Ta₂C in No. 164, diffusion of interstitial Fe | r2SCAN | QB(Fe, TS) from Bader charge analysis -0.57 e | Fe magnetic moment at the saddle point 0.77 μB | transition-state relaxation volume 16.1 Å³ | shortest Fe–C separation in the transition-state geometry 1.88 Å | shortest Fe–Ta separation in the transition-state geometry 2.04 Å
(0001)-oriented α-Al₂O₃ with its surface hydroxylated to 15.3 bridging OH per nm², Fe atom (in C4FeO4; bonded to 4 C, and to O of the surface) of the adsorbed product of the step Fe(CO)5 → Fe(CO)4* + CO, coverage 0.73 × 10¹⁴ cm⁻² | r2SCAN on r2SCAN+rVV10 geometries (remark: the product may have lower forms; less sure, as electrons probably drifted into a level that the hole pulls down) | Bader charge on core-ionised Fe, counting the hole's positive charge 0.77 e | screening electrons gained by the adsorbate with the core hole (Bader count, which overstates charge transfer) 0.17
one excess Fe atom in hydrogenated a-SiCN at 39 at.% H, charge state q = +3, lowest-energy site per supercell, averaged over supercells | r2SCAN (remark: the glass is a bond-switching model; charge or spin leaves the guest in some cells; an electronic state is unsure) | net atomic charge of Fe from Bader analysis 1.32 e | total spin magnetic moment 4 μB
AuAl₂ in No. 225, Fe dopant on an Au site (Fe(Au)) | r2SCAN | q_Bader(Fe) -3.71 e | Fe site moment, m(Fe) 1.84 μB | V_rel -4.9 Å³ | d_min(Fe-Al) 2.49 Å